When the (010) surface of CdZnSe2 (space group Cm) (4.1 Å film) is calculated with DFT-HSE06, the ionization energy is 6.54 eV.

When a two-dimensional crystal of tantalum disulfide (TaS2) is calculated with DFT-r2SCAN (remark: doubtful), the density of states within about 0.4 eV of the Fermi level is 0.591 states/eV per atom.

We ran DFT (LDA) on Y2ScAlO6 (space group R3) and found that its computed band gap is 4.52 eV.

We ran DFT-PBE on a neutral tellurium antisite on the selenium site (Te_Se) (site 2 of 2) in Cd3SSeTe (space group P3m1) (pure-element reservoirs, 36-atom supercell) and found that its formation energy is 0.40 eV.